Calculated properties

compound & symmetry & system & functional & V/N [Å3/atom] \\
\hline
MoTiAs$_{2}$ & Pmc2$_{1}$, orthorhombic & +2% uniaxial deformation along [001] & r2SCAN & 16.9 \\